Formula & Symmetry & Case & Method & Result \\
\hline
InBSi & P63/mmc & - & PET-OMAD-S (machine-learned potential) & bulk modulus 70 GPa \\
orthorhombic Ti2Nb2CN3 & Pmmm & -0.5% uniaxial strain parallel to [010] & PBEsol & longest distance from C to its first shell of neighbours 2.145 Å; mean transverse strain 0.085 % \\